DFT results

Formula & Symmetry & Functional & Volume [Å³ per atom] \\
\hline
Ag2CdGeSe2Te2 & C2 & BLYP & 32.4 \\